First-principles data

the WTi3C4(11-20) surface (R-3m, no. 166) (6.1 Å film) was studied in GGA-PBEsol (remark: doubtful: it includes the strain energy of another functional's geometry), where its E_surf equals 3.7 J/m².